Computed values

At the PBE0-D3(BJ)//ωB97X-D3(BJ) level, the dissociative attachment process e + SiHF₂ → H + SiF₂⁻ in the gas phase (remark: not checked against measurements) shows an E_th (thermochemical, 0 K) of 1.37 eV. At the HSE06 hybrid DFT level, a fluorine-for-oxygen substitution in ferroelectric orthorhombic HfO₂ (on the O site with 3 Hf neighbours at a mean 2.10 Å, net spin 0 μB at charge +1 and 1 μB at charge 0) (remark: one charge is never the lowest (negative U); the host itself traps this carrier about as well) shows a (+/0) thermodynamic transition level above the valence band edge of 5.65 eV and a (+/0) thermodynamic transition level below the conduction band edge of 0.44 eV. At the DD-PBE0 on HSE06 geometries level, a platinum-for-silicon substitution in alpha-quartz SiO₂ (charge +1, spin 1/2, about C2 symmetry, nucleus: Si with 4 O at 1.60 to 1.62 Å, 5.63 Å from the atom with the most spin, mean of 2 alike) (remark: the ground state is unsure) shows a net spin within the atom's Voronoi cell of 0.000 electrons. At the optB88-vdW//r²SCAN+rVV10 level, the reaction [C3H4F3S]* + MoO2Cl2 → Cl* + [C3H4F3S]MoO2Cl at a full inhibitor layer of CF3C2H4SH (bound by CF3C2H4SH + OH* → C3H4SF3* + H2O; 2.7 per nm²), less one molecule per cell, on a-Al₂O₃ (7.2 OH/nm²) (1.11 nm² cell) (remark: not checked against measurements; one patch of a glass that a learned potential made; other bonds change too; the slab has a lower form) shows an overall reaction energy, separated reactants to separated products of 0.04 eV.